{"formula": "Hf₃Au₄Sn₄", "sg": "I-42m", "case": "(101) surface", "xc": "r2SCAN", "surface energy σ [J/m2]": 1.33}
{"formula": "Hf6NTe2", "sg": "P21212", "xc": "r2SCAN", "enthalpy of formation [eV/atom]": -0.84}